Calculations on an extra Ag atom in hydrogenated amorphous silicon carbonitride (SiCN:H) with 21% H (charge +1, Fermi level at mid-gap, mean over cells' lowest sites) with PBEsol on r2SCAN geometries (remark: not checked against measurements; the glass is a bond-switching model; the guest binds to a flaw of the glass in some cells; the glass settled further in some cells) yield a solution energy referenced to bulk Ag of 1.59 eV and a dissolution energy with respect to a free Ag atom of -1.50 eV.
Calculations on gaseous BCl2(Me-amd) (name: dichloro(N,N'-dimethylacetamidinato)borane) with CCSD(T)//ωB97X-D3(BJ) (remark: not checked against measurements) yield a vertical ionization potential of 8.77 eV, an adiabatic ionisation potential (AIP) of 8.38 eV, an adiabatic electron affinity E_ea of 0.13 eV and an E(neutral) − E(anion) at the anion's equilibrium geometry of 1.46 eV.
Calculations on the gas-phase ion-pair formation e⁻ + Te(NMe2) → Te⁻ + NMe2⁺ (rearranged) + e⁻ with B2GP-PLYP-D3(BJ)//ωB97X-D3(BJ) (remark: not checked against measurements) yield a thermodynamic threshold (T = 0 K) of 5.80 eV.
With r2SCAN+rVV10, we obtain for Si_2O≡Si dangling bond near the Si(001)/HfO2 interface (0.4 Å into the Si from interface 1, the upper (001) face of Si against HfO2, total charge 0, reaction: Si• + H2S → Si-SH + H) (remark: one path at one site in one model; the bonds that change differ from those named; the released atom ends up bonded, not free; not checked against measurements) an activation energy of the reverse reaction of 0.37 eV.
With LAK on r2SCAN geometries, we obtain for an In atom (bonded to 6 O; 2.34 Å from the defect) at an O vacancy (charge +2; the missing O was bonded to 4 In; nearest metals In at 2.3 Å, In at 2.7 Å, In at 2.7 Å, In at 2.8 Å and In at 3.4 Å) in indium zinc oxide (amorphous, 5 In per 1 Zn) (remark: such values missed their lab check, which had only other elements; a learned potential made the glass) a ¹¹⁵In quadrupole coupling C_Q (eQV_zz/h) of 162 MHz.
Calculations on the HF2⁻/NH4⁺ etching of the Ge-H bond of the GeH2(SiH3)-H cluster (model for SiGe) in water (with 3 extra waters treated explicitly, 1 mol L⁻¹ preassembled etchant, direct pathway involving no adduct) with r2SCAN-D4/SMD//B3LYP-D4 (remark: this method missed its lab check; ωB97M-V's barriers for Ge and SiGe are far above those from measured etch rates) yield a ΔG‡ at 25 °C (maximum rise in G from the reactants or any prior minimum) of 119.7 kJ mol⁻¹ and a log10 k (Eyring, per bond, k in s⁻¹, 25 °C, 1 M preassociated etchant) of -8.2.
With rev-vdW-DF2 on r2SCAN+rVV10 geometries, we obtain for the reaction Si-O + NH3 → Si-NH2 + H-O of one molecule with one Si-O bond in Zn2SiO4 in non-crystalline form (attack at Si with 4 O nearest neighbors, breaking a typical 1.64 Å bond to O, which has 1 Si and 2 Zn neighbors and bond angles of 121° and 125° with that bond) (remark: not checked against measurements; a learned potential made the glass; other bonds change too; the search is unsure in glasses with a metal) a relative energy ΔE of the reactant complex (free gas + empty glass = 0) of 1.09 eV.
With a mean-field microkinetic model on RPBE//rev-vdW-DF2 (worse than guessing on published processes), we obtain for thermal Ru ALD (Ru(cymene)(CHD) + O2) on Ru(10-15) (doses: 10 Pa for 2 s then 100 Pa for 10 s, with 5 s purges, chd: 1,3-cyclohexadiene, cymene: p-cymene) (remark: this model missed its lab check; every site acts as a step edge in the model; the precursor already loosens a ligand as it lands; the model has no sink for the precursor's carbon, so any that stays limits growth; saturation is unsure, as dense layers rebuild the surface; unlimited, CVD-like growth from an endless supply of gas; the outcome rests on a by-product's vapour pressure, which is very unsure) a net growth per cycle (GPC) of Ru at 400 °C of 20000 atoms/nm².
With ωB97X-D3(BJ), we obtain for the transition structure for formation of W(CH3)5Cl and SiH2ClCH3 via gas-phase ligand exchange of W(CH3)6 with SiH2Cl2 (on the singlet surface) a bond-forming Si···C distance of 2.10 Å and a BO_Mayer(Si–C) of the forming bond of 0.71.
Calculations on a Mo atom (bonded to 1 H at 1.89 Å and 8 Mo at 2.62 to 3.19 Å; bonded to the added H; in the electrode's outer plane) at H on O's site (1.0 Å outside the electrode's outer plane) in a stack of Mo(110)/a-Al2O3/Mo(110) MIM structure with 6.2 added oxygen atoms per nm² with r2SCAN (remark: one small model of the interface; the stack has a lower, rebuilt form) yield a molybdenum net charge from Bader partitioning of the ground-state density of 0.18 e.
With TASK on r2SCAN geometries, we obtain for AlAs (F-43m) with S replacing 1.56% of the As atoms (3.4×10²⁰ cm⁻³) (regularly spaced neutral dopants, constrained to the pristine r2SCAN cell, no SO coupling) (remark: not checked against measurements) an ε_F − ε_c of 0.228 eV.
When the (100) surface of Pt (Fm-3m) is measured, the work function is 5.8 eV (single crystal, (100) face, hex reconstructed surface). With LDA on rescaled PBEsol geometries, we obtain for the (100) face of platinum (space group Fm-3m) (no reconstruction) (remark: not checked against measurements) an electron work function of 6.03 eV.
Calculations on the reaction Rh(EtCp)(cod)* → Rh(cyclo[C(CHCH3)CHCHCHCH])(cod)* + H* on Rh(111) precovered with 7.6 O per nm² (1.57 nm² cell, cod: 1,5-cyclooctadiene) with RPBE//rev-vdW-DF2 (remark: the layer has a lower arrangement that the search missed; the layer rearranges into a higher form than its reference, and a lower one may exist; the search may have missed a lower arrangement of the layer; any barrier to entering the layer is left out) yield a TS energy vs. gas-phase reactant of 2.10 eV.
Calculations on an O atom (bonded to 4 In; 3.02 Å from the defect) at an O vacancy (charge +2; the missing O was bonded to 3 In and 1 Zn; nearest metals In at 2.3 Å, In at 2.3 Å, In at 2.6 Å, Zn at 2.7 Å and In at 3.3 Å) in indium zinc oxide (amorphous, 2 In per 1 Zn) with r2SCAN (remark: such values missed their lab check; a learned potential made the glass; includes a lasting rearrangement of the glass) yield a C_Q(¹⁷O) of 3.73 MHz and an electric-field-gradient (EFG) asymmetry η of 0.41.
Calculations on the reaction Mo((CH3)3CN)2(N(CH3)2)2* → Mo(CH3C(CH2)(CH3)N)((CH3)3CN)(N(CH3)2)2* + H* on Mo(110) precovered with 2.3 (CH3)3CN per nm² (supercell area of 1.75 nm²) with harmonic transition-state theory on r2SCAN+rVV10//rev-vdW-DF2 (remark: the same calculation in rev-vdW-DF2 missed its lab check on clean surfaces' barriers; may be too fast, as any rise to the separated fragments isn't counted) yield a log10(k_1/s⁻¹), forward step, T = 200 °C of 7.1, a log10(k_1/s⁻¹), forward step, T = 300 °C of 8.2 and a log10(k_1/s⁻¹), forward step, T = 400 °C of 9.0.
Calculations on the point defect Os_Al in aluminium nitride (charge -2, spin 3/2, about C3v symmetry, nucleus: Os with 4 N at 2.10 to 2.21 Å, part of the defect and with the most spin) with HSE06 (remark: transition-metal guests' couplings missed their lab check; much of the isotropic part may be the PAW potential's error; the PAW potential made test molecules' isotropic parts too large; the orbital term is left out, and may be large; the isotropic part lacks core polarization; in a test radical the isotropic part was over 25% off the all-electron value) yield a smallest-magnitude principal Os-189 HFCC of 4.39 MHz, a principal value of A(¹⁸⁹Os) of intermediate magnitude of -26.0 MHz and a principal ¹⁸⁹Os hyperfine coupling constant of largest magnitude of -26.0 MHz.
Calculations on the H_i–Sr_La center in rhombohedral lanthanum aluminum oxide (space group R-3c) (lowest-energy structure taken separately for each charge) with HSE06 (remark: rough, as the host's stress is far from linear; the pair may not be bound; it may have changed its form; not checked against measurements) yield a strain-induced shift in formation energy under -2% in-plane biaxial strain on (001), q = -2, E_F = E_VBM of 136 meV, a strain-induced shift in formation energy under +2% in-plane biaxial strain on (001), q = -2, E_F = E_VBM of -486 meV and an E_form(ε = +1%) − E_form(ε = 0), uniaxial σ ∥ [100], q = -2, E_F = E_V, lowest-energy orientation of -207 meV.
Calculations on a Ga atom (bonded to 4 O at 1.82 to 1.89 Å) in amorphous Ga-Zn oxide (Ga:Zn = 1:2) (defect-free, quenched sample 4) with r2SCAN with semicore states (remark: such values missed their lab check; a learned potential made the glass; the sign means little, as η is near 1) yield a ⁷¹Ga quadrupole coupling constant (C_Q) of -14.3 MHz.
With PBE0-D3(BJ)/SMD//B3LYP-D4, we obtain for Si–O bond cleavage in Si(OSiH3)F2-OSiH3 (a cluster model of SiO2) by HF2⁻ in aqueous solution (1 explicit waters beyond the reactants, c(etchant) = 1 mol/L, associative) (remark: this method missed its lab check; the change with temperature is unreliable; with so few waters the barrier may be far off) a log10(k_Eyring/s⁻¹) per bond at 80 °C with 1 mol/L etchant of 3.9.
With r2SCAN on HSE06 geometries, we obtain for the P_N–Cd_Ga center in gallium(III) nitride (charge 0, spin 1/2, about Cs symmetry, nucleus: N with 3 Ga at 1.90 to 1.92 Å and 1 Cd at 2.13 Å, 3.46 Å from the atom with the most spin, mean of 3 alike) a ¹⁴N NQCC of -0.63 MHz and a Voronoi spin population of the atom of 0.073 electrons.
With rev-vdW-DF2, we obtain for a single B atom adsorbed on clean orthorhombic NiSi(010) (Pnma axes, b shortest) (remark: the same calculation in r2SCAN+rVV10 missed its lab check on barriers; a lower route may have been missed; it lies within the top layers, so is no ordinary adatom; probably depends on the cell's size; the thin slab distorts; the surface is metastable, as it has a lower form) a surface migration energy by the hopping mechanism, easiest direction of 0.702 eV and an E_d (hopping, second easiest direction) of 1.162 eV.
Calculations on an ordered monolayer of the carboxylic acid C13H10O2 (R-COOH → RCOO* + ½ H2, R = biphenyl-4-yl) on unmodified gold (111) (1-molecule cell, 3.43 molecules/nm²) with optB88-vdW on rev-vdW-DF2 geometries (remark: not checked against measurements; without the herringbone reconstruction) yield a SAM formation energy per molecule vs the unfunctionalized surface and gas-phase precursor (negative if exothermic) of -0.60 eV.
With PBEsol ΔSCF on HSE06 geometries, we obtain for an O atom (bonded to 1 H at 1.02 Å and 2 Ga at 1.86 to 2.02 Å; bonded to the added H; 4.2 Å into the amorphous InGaZnO4 from the interface) at a Ga vacancy with added H (charge -2; 3.0 Å into the amorphous InGaZnO4 from the interface) in a stack of amorphous InGaZnO4 with an amorphous SiO2 overlayer (remark: atoms' shifts narrowly missed their lab check; one small model of the interface; includes a wider rearrangement of the stack) an O 1s CLS vs. mean BE inside defect-free a-InGaZnO4 of 0.73 eV, an O 1s ΔBE (initial-state part, ref. mean BE inside a-InGaZnO4 without the defect) of -0.01 eV and a total minus initial-state O 1s BE shift, both measured from the mean line inside the amorphous InGaZnO4 with the defect absent of 0.74 eV.
With rev-vdW-DF2, we obtain for the band of the symmetric Mo-O stretch of O bonded to two Al and Mo (mixed with the skeletal bend at Al bonded to six O; bend of OH bonded to two Al; one mode per cell) at the reacting site before the step O-H* + (O)2MoF4* → (O)3MoF3* + HF (earlier: MoF6 binds at O-H and loses F as HF, then the grafted group loses F as HF to another O-H) on hydroxylated (0001) surface of α-Al2O3 at a bridging OH coverage of 15.3 nm⁻² (1.4 nm² surface cell) an avg. bond length (stretching bonds) of 1.855 Å.